DFT results

Calculations on C replacing O (C_O) in spinel Mg2GeO4 (substituted fraction x = 1/32) with r²SCAN (remark: doubtful: two programs disagree under PBEsol) yield a maximum atom-resolved spin moment of 1.095 Bohr magnetons.

Calculations on half-Heusler GdNiSb with r²SCAN yield a maximum atom-resolved spin moment of 6.830 Bohr magnetons.

With mBEEF, we obtain for PrTeCl (No. 129) a maximum atom-resolved spin moment of 2.046 Bohr magnetons.

With r²SCAN, we obtain for TmVO4 (I41/a) a maximum atom-resolved spin moment of 1.894 Bohr magnetons.

Calculations on the FePt3 (0001) surface (No. 194) (8.9 Å thick) with PBEsol yield a maximum atom-resolved spin moment of 3.259 Bohr magnetons.

With r2SCAN+rVV10, we obtain for the NaTl2CrCl6 (10-10) surface (No. 164) (17.9 Å thick) a maximum atom-resolved spin moment of 2.808 Bohr magnetons.

With PBEsol+SOC, we obtain for the (10-10) surface of SmAgPb (P63mc) (4.2 Å film) a maximum atom-resolved spin moment of 5.552 Bohr magnetons and a largest single-atom μ_orb (magnitude) of 1.958 Bohr magnetons.

With PBEsol+SOC, we obtain for CuSiO3 (No. 51) (remark: not the ground state) a maximum atom-resolved spin moment of 0.634 Bohr magnetons and a largest single-atom μ_orb (magnitude) of 0.065 Bohr magnetons.

With r²SCAN, we obtain for Mo replacing Nb (Mo_Nb) in Li2TaNbO6 (No. 99) (substituted fraction x = 1/4) (remark: doubtful) a maximum atom-resolved spin moment of 0.452 Bohr magnetons.

Calculations on Sr2CuP2O8 (No. 12) with PBEsol+SOC (remark: not the ground state) yield a maximum atom-resolved spin moment of 0.602 Bohr magnetons and a largest single-atom μ_orb (magnitude) of 0.031 Bohr magnetons.

With MS1, we obtain for a neutral La-on-Zr antisite in LaZr2CrN4 (P21/m) (32-atom cell) (remark: doubtful: differences from other cells or methods may come from unequal k-meshes, smearings or other settings) a maximum atom-resolved spin moment of 1.734 Bohr magnetons.

With PBEsol, we obtain for the PdCrO4 (110) surface (No. 109) (4.5 Å thick) a maximum atom-resolved spin moment of 0.000 Bohr magnetons.

Calculations on Ti replacing Cr (Ti_Cr) in Ca2CrTaO6 (No. 12) (substituted fraction x = 1/4) with HSE06 (remark: not the ground state; doubtful) yield a maximum atom-resolved spin moment of 2.816 Bohr magnetons.

With r²SCAN, we obtain for Cd11RuTe12 (C2) a maximum atom-resolved spin moment of 1.418 Bohr magnetons.

Calculations on Ac2MnNiO6 (No. 12) with PBEsol yield a maximum atom-resolved spin moment of 2.668 Bohr magnetons.

With HSE06, we obtain for the FeCoPd2 (100) surface (No. 139) (5.6 Å thick) (remark: doubtful: the result may have an error that comes from the set-up or the analysis) a maximum atom-resolved spin moment of 3.542 Bohr magnetons.